DFT results

At the r2SCAN meta-GGA level, BiCa₂Pd₄Sb₃ [#115] shows an optical absorption per unit volume of a small spherical particle in water between 400 and 700 nm of 28 μm²/μm³ and an optical absorption per unit volume of a small spherical particle in water between 700 and 1350 nm of 5.7 μm²/μm³. At the r2SCAN meta-GGA level, CV₂ [#62] shows an optical absorption per unit volume of a small spherical particle in water between 400 and 700 nm of 11 μm²/μm³ and an optical absorption per unit volume of a small spherical particle in water between 700 and 1350 nm of 3.9 μm²/μm³. According to r2SCAN meta-GGA, Nb12Sn3As [Pmmm] has an optical absorption per unit volume of a small spherical particle in water between 400 and 700 nm of 11 μm²/μm³ and an optical absorption per unit volume of a small spherical particle in water between 700 and 1350 nm of 4.0 μm²/μm³. At the r2SCAN meta-GGA level, Ca₄In₂N [#141] shows an optical absorption per unit volume of a small spherical particle in water between 400 and 700 nm of 17 μm²/μm³ and an optical absorption per unit volume of a small spherical particle in water between 700 and 1350 nm of 4.7 μm²/μm³. According to r2SCAN meta-GGA, TiCuAl2 [P4/mmm] has an optical absorption per unit volume of a small spherical particle in water between 400 and 700 nm of 15 μm²/μm³ and an optical absorption per unit volume of a small spherical particle in water between 700 and 1350 nm of 7.0 μm²/μm³. At the r2SCAN meta-GGA level, Al₂PdRh [#123] shows an optical absorption per unit volume of a small spherical particle in water between 400 and 700 nm of 29 μm²/μm³ and an optical absorption per unit volume of a small spherical particle in water between 700 and 1350 nm of 6.7 μm²/μm³. According to r2SCAN meta-GGA, skutterudite CaFe₄P₁₂ has an optical absorption per unit volume of a small spherical particle in water between 400 and 700 nm of 3.8 μm²/μm³ and an optical absorption per unit volume of a small spherical particle in water between 700 and 1350 nm of 2.2 μm²/μm³. At the r2SCAN meta-GGA level, La2Pd15Au2 [R-3m] shows an optical absorption per unit volume of a small spherical particle in water between 400 and 700 nm of 16 μm²/μm³ and an optical absorption per unit volume of a small spherical particle in water between 700 and 1350 nm of 5.4 μm²/μm³.